First-principles data

When K2MnV2O7 (space group P-421m, tetragonal) is calculated with r2SCAN+U, the magnetic moment is 0.00 μB per atom.
When CaPo (space group Fm-3m) is calculated with AMSET without the carriers' screening of phonons (r2SCAN's bands fitted to HSE06's, with spin-orbit coupling), the polar optical phonon (POP) fraction of intrinsic hole scattering at 600 K is 97 %, the thermoelectric power factor (PF) anisotropy ratio, best/worst axis, with hole doping optimized for the best axis (AMSET, T = 600 K) is 1.0, the AMSET best-axis power factor S²σ at optimal hole doping at 600 K is 6.1 μW/(cm K²), the AMSET-predicted p-type electrical conductivity at a carrier density of 10¹⁹ cm⁻³ and T = 600 K is 39 S/cm and the AMSET-calculated mobility at 600 K for a hole concentration of 10¹⁹ cm⁻³ is 25 cm² V⁻¹ s⁻¹.
When La3Au8Al3 (space group C2/m, monoclinic) is calculated with r²SCAN, the mean atomic volume is 21.2 Å3/atom.
We ran r2SCAN with independent particles and HSE06's gap, where absorption reaches 1 per μm on rock-salt CaO (space group Fm-3m) (remark: by direct transitions alone, 0.42 eV above the indirect gap) and found that its E(α = 1 μm⁻¹) is 5.73 eV.
When scheelite-type RbReO4 is calculated with Meep, on r2SCAN+rVV10 with the gap of HSE06, the metalens zone efficiency at 532 nm is 18.9 %.
When ordered Mg0.25Cd0.5Zn0.25Se (space group I-4, tetragonal) is calculated with r2SCAN, static, by perturbation theory, the maximum static SHG coefficient for parallel polarizations is 21.01 pm/V and the static Kurtz–Perry effective NLO coefficient dKP is 15.38 pm/V.
We ran DD-r2SCANH with spin-orbit coupling on CuInSnSe4 (space group I-4) and found that its calculated band gap is 1.17 eV. As measured, CuInSnSe4 (tetragonal) has a band gap of 0.71 eV.
When the (010) surface of MgBe2Te3 (space group Cc) is calculated with r²SCAN, the surface energy per unit area is 0.40 J/m^2.
We ran Boltzmann equation in r2SCAN on CrN2 (space group P63/mmc, hexagonal) and found that its Wigner coherence term as a fraction of the total lattice thermal conductivity at 300 K (r2SCAN, Boltzmann transport) is 0.05 %, its r2SCAN anisotropy ratio (max/min) of the lattice thermal conductivity κL at 300 K is 1.23, its smallest principal value of the lattice thermal conductivity tensor at 300 K calculated with the r²SCAN functional is 165.84 W/m·K, its mean relative phonon linewidth at 300 K (r2SCAN) is 0.2 % and its average κL at 300 K (BTE, r2SCAN) is 178.56 W/m·K.
When Y4Ni3Zn (space group Pmm2) is calculated with r²SCAN, the incompressibility is 75 GPa.
We ran r²SCAN on InTa2Se4 (space group Imm2, orthorhombic) and found that its crystal density is 7.55 g/cm³, its energy relative to the most stable decomposition products is 0 meV atom⁻¹, its cohesive energy per atom is 4.88 eV/atom and its density of states at the Fermi energy is 0.37 per eV per atom.
When a (2-1-11) slab of Pt7Au2 (space group P-31m, trigonal) is calculated with r2SCAN+rVV10, the surface energy per unit area is 1.87 J/m^2.
We ran r2SCAN+rVV10 on a (110) slab of Na2Bi4O7 (space group C2/c, monoclinic) and found that its ionization energy is 5.30 eV.
We ran r2SCAN+rVV10 on Ag2InAlSe4 (space group I-4) and found that its κL along a at 300 K (BTE, r2SCAN) is 0.53 W/m·K, its BTE-calculated b-direction phonon thermal conductivity κph at 300 K in r2SCAN is 0.53 W/m·K, its κL along c at 300 K (r2SCAN-BTE) is 0.44 W/m·K, its r2SCAN BTE mean free path Λ50 at 50% thermal conductivity accumulation at 300 K is 4.0 nm, its directionally averaged lattice thermal conductivity κl at 300 K for a monoisotopic composition (Peierls–Boltzmann equation, r2SCAN) is 0.50 W/m·K and its τ_4ph⁻¹/τ_tot⁻¹ for heat-carrying modes (r2SCAN-BTE, T = 300 K) is 39.0 %.
We ran r2SCAN+rVV10 on AsTeSe3 (space group P21/m, monoclinic) and found that its modulus of rigidity is 16 GPa and its tensile modulus is 41 GPa.
When CuNiMnO4 (space group Imma, orthorhombic) is calculated with r2SCAN+U with independent particles and r2SCAN+U's gap, where absorption reaches 1 per μm (remark: by direct transitions alone, 0.11 eV above the indirect gap), the E(α = 1 μm⁻¹) is 0.93 eV.
We ran anisotropic Eliashberg theory in r2SCAN on V2RhC (space group P63/mmc, hexagonal) and found that its Tc (anisotropic Eliashberg, r2SCAN) is 1.4 K.
We ran r²SCAN on Hf3CuO (space group Cmcm, orthorhombic) and found that its crystal density is 12.97 g/cm³, its energy relative to the most stable decomposition products is 31 meV atom⁻¹, its cohesive energy per atom is 6.37 eV/atom and its density of states at the Fermi energy is 0.77 per eV per atom.
We ran r²SCAN on Zr5TaC6 (space group C2/m, monoclinic) and found that its incompressibility is 248 GPa.
We ran r²SCAN on Sr4HfO6 (space group R-3c) and found that its magnetic moment is 0.00 μB per atom.
When Ca2Sc2Sn2O (space group I4/mmm, tetragonal) is calculated with r²SCAN, the mean atomic volume is 23.1 Å3/atom.
When SrZnV2O7 (space group P21/c, monoclinic) is calculated with r2SCAN+U, the mean atomic volume is 13.3 Å3/atom.
When LiSn2Te3 (space group P-3m1, trigonal) is calculated with r2SCAN+rVV10, the incompressibility is 39 GPa.
When Pt5Te4 (space group P21/c, monoclinic) is calculated with r²SCAN, the modulus of rigidity is 41 GPa and the tensile modulus is 110 GPa.
We ran r2SCAN's bands fitted to HSE06's (with spin-orbit coupling) on Mg2HgS3 (space group Cmc21, orthorhombic) (temperature: 600, bands: hse06, carriers: electrons, doping: 19) and found that its band gap used in the calculation (HSE06 with spin-orbit coupling) is 3.00 eV.
We ran an independent-particle absorption spectrum (r2SCAN+rVV10, shifted to G0W0's gap) on ordered Mg0.2Zn0.8Te (space group P3m1, trigonal) and found that its calculated absorption onset relative to the band gap is 0.12 eV, its birefringence (λ = 589 nm) is 0.004 and its index of refraction at 589 nm is 2.74.
We ran r²SCAN on a (11-20) slab of Fe4Co3Ge (space group R-3m, rhombohedral) (remark: perhaps lowered by a distortion) and found that its surface energy per unit area is 1.95 J/m^2.
We ran HSE06 on Ca3Ga2Ge4O14 (space group C2, monoclinic) and found that its mean atomic volume is 12.3 Å3/atom.
We ran r2SCAN+rVV10 on a (001) slab of Cs2AgNbTe4 (space group Fddd, orthorhombic) and found that its ionization energy is 4.43 eV.
When ordered Sr0.75Ca0.25O (space group Pm-3m, cubic) is calculated with HSE06, the ΔEf is -2.79 eV/atom.
We ran r²SCAN on Os2Ge3 (space group Pbcn, orthorhombic) and found that its magnetic moment is 0.00 μB per atom.
We ran r²SCAN on Nb2Ga3 (space group Fdd2, orthorhombic) and found that its ΔEf is -0.35 eV/atom.